DFT results

Calculations on monoclinic Fe3Ni2 (C2/m, monoclinic) (uniaxial strain ε = -0.75% along [001]) with PET-OMat-S (machine-learned potential) yield a volume of 11.3 Å³ per atom.
Calculations on monoclinic ordered PtPdGe0.5Si1.5 (Pm, monoclinic) (P = 15 GPa) with r²SCAN yield a volume of 14.2 Å³ per atom.
With PBE, we obtain for tetragonal ordered RbCdCl1.5I1.5 (P-4m2, tetragonal) a mean electron mass of 0.17 electron masses.
With PBE, we obtain for cadmium chromium selenide spinel a largest spin moment on one atom of 2.997 μB, a Poisson's ratio (Hill average) of 0.332, a longitudinal speed of sound in a polycrystal of 4.257 km/s, a transverse speed of sound in a polycrystal of 2.136 km/s and an elastic Debye temperature of 251.1 K. Measurements on it find a Debye temperature of 360 K (spinel, 90 K).
Calculations on rhombohedral ordered Nb0.5Ta0.5Al5 (R-3, rhombohedral) with PBEsol yield a density of states within about 0.4 eV of the Fermi level of 0.304 states/eV per atom.
With MACE-MPA-0 (machine-learned potential), we obtain for trigonal ordered W0.125Mo0.875N (P3m1, trigonal) a bulk modulus of 369 GPa.
With LDA, we obtain for Sc3InN4 (Cmmm) (-2% uniaxial strain along [001]) a mean electron mass of 0.27 electron masses.
Calculations on orthorhombic RuCo2NiSi8 (Pmmm, orthorhombic) (ε_biax = +0.75% in the (001) plane) with GFN1-xTB (tight binding) yield an energy relative to the unstrained cell of 1.093 meV/atom and a mean in-plane stress, positive in tension of 1.549 GPa.
Calculations on rhombohedral Hg2BiCl (R3m, rhombohedral) with RPBE yield a density of states within about 0.2 eV of the Fermi level of 0.200 states/eV per atom.
Calculations on cubic AuInCo4Se8 (F-43m, cubic) with r²SCAN yield a theoretical smallest direct gap of 0.728 eV.
With GW (G₀W₀@PBEsol), we obtain for Cu2WS2Se2 (Fmm2) (at 4 GPa) a theoretical smallest direct gap of 1.822 eV.
Calculations on monoclinic TaIrO4 (P21/c, monoclinic) with PBEsol (remark: doubtful: the gap is so narrow that the bands may be inverted) yield a hole mass (harmonic mean over directions) of 1.023 m_e.
With HSE06@PBE, we obtain for rhombohedral LuYAl2O6 (R32, rhombohedral) (P = 6 GPa) a theoretical smallest direct gap of 7.308 eV.
Calculations on monoclinic CdCu5O6 (Cm, monoclinic) with MACE-MPA-0 (machine-learned potential) (remark: without LO-TO splitting) yield a top optical phonon of 440 cm⁻¹.
Calculations on orthorhombic KCeHf2O6 (Amm2, orthorhombic) (P = 15 GPa) with PBEsol yield a volume of 12.5 Å³ per atom.
Calculations on hexagonal V6As5P (P-62m, hexagonal) (P = 1.5 GPa) with PBE yield a density of states within about 0.4 eV of the Fermi level of 0.685 states/eV per atom.